Calculated properties

According to r2SCAN+rVV10, Sb_4/SiO2(101) (α-cristobalite, 2.4 OSiMe3 nm⁻², 2.4 OH nm⁻²) (minimum-energy piled-up or vertical arrangement) (remark: may include a change of the surface itself) has a minimum Sb-Sb interatomic distance in the cluster of 2.82 Å, a d_min to surface H of 3.09 Å, a Bader net charge on the supported cluster (positive = electron-deficient) of 0.07 e, a μ_spin(cluster), Hirshfeld of 0.0 Bohr magnetons and an adhesion energy of the cluster to the support, without cluster relaxation energy (positive = attractive) of 0.44 eV.

According to r2SCAN+rVV10, a 3-atom Sb cluster on hydroxylated α-Al2O3(0001), with 15.3 bridging OH per nm² (most favorable lying-down configuration) (remark: the flat form isn't level) has a minimum Sb-Sb interatomic distance in the cluster of 2.75 Å, a d_min to surface O of 2.33 Å, a Bader net charge on the supported cluster (positive = electron-deficient) of 0.01 e, a μ_spin(cluster), Hirshfeld of 0.8 Bohr magnetons and an adhesion energy of the cluster to the support, without cluster relaxation energy (positive = attractive) of 1.04 eV.

At the DFT (PBEsol) level, a 4-atom Sb cluster on θ-TaN(0001) with a full layer of NH in the sites of the next N (most favorable lying-down configuration) (remark: an idealized termination) shows a minimum Sb-Sb interatomic distance in the cluster of 2.76 Å, a d_min to surface H of 2.61 Å, a Bader net charge on the supported cluster (positive = electron-deficient) of -0.35 e, a μ_spin(cluster), Hirshfeld of 0.0 Bohr magnetons and an adhesion energy of the cluster to the support, without cluster relaxation energy (positive = attractive) of 0.82 eV.

At the r2SCAN+rVV10 level, Sb_n (n = 6) on bare rutile-phase TiO2(110) (minimum-energy piled-up or vertical arrangement) (remark: depends on the slab's thickness) shows a minimum Sb-Sb interatomic distance in the cluster of 2.80 Å, a d_min to surface O of 2.09 Å, a Bader net charge on the supported cluster (positive = electron-deficient) of 0.54 e, a μ_spin(cluster), Hirshfeld of 0.0 Bohr magnetons and an adhesion energy of the cluster to the support, without cluster relaxation energy (positive = attractive) of 2.62 eV.